DFT results

We ran hybrid DFT (HSE06) on a Si monovacancy near the interface between HfO2 and Si(001) (0.3 Å into the Si from interface 2, the lower (001) face of Si against HfO2, at a site bonded to 2 O + 2 Si) (remark: one site in one model; one charge is only metastable; includes a wider rearrangement of the stack; not converged with the cell's size; this method missed its lab check; includes rebonding) and found that its ε_vert(-3→-2) − E_V(Si) is 0.94 eV, its E_rel (q: -3 → -2, after the vertical transition) is 1.18 eV and its configuration coordinate displacement ΔQ for the -2/-3 transition is 22.8 amu^½ Å.

When rock salt-type ZnO:Li,In (16.7% Li, 16.7% In, relative to all cations) (zero pressure, one Zn32Li8In8O48 SQS) is calculated with r²SCAN+rVV10 (remark: not checked against measurements), the a lattice parameter is 4.303 Å.

We ran ωB97M-V//ωB97X-D3(BJ) on the reactant complex of the gas-phase abstraction Cu(iPr-amd) + O → Cu(CH3CH(CH3)NC(CH3)NC(CH3)CH3) + OH (triplet; iPr-amd: N,N'-diisopropylacetamidinate) (remark: not checked against measurements) and found that its enthalpy relative to the separated reactants at 298 K is -249.8 kJ mol⁻¹.

When an extra Mg atom in amorphous Si4O5N2 (charge 0, mean over cells' lowest sites) is calculated with DFT (r2SCAN) (remark: a learned potential made the glass), the electrons lost by Mg according to Bader charge analysis is 1.75 e and the M_tot is 0.0 μ_B.